According to DFT (r2SCAN), a Hg dopant on a Na site (HgNa) in Na$_{2}$AgP in Cmcm, No. 63 (1 in 16) has a substitutional energy of 1.53 eV.

According to hybrid DFT (HSE06), a Br dopant on a Te site (BrTe) (next to 4 Cd) in MgCd$_{5}$S$_{4}$Te$_{2}$ in P3m1, No. 156 (1 in 8) has a substitutional energy of 0.25 eV.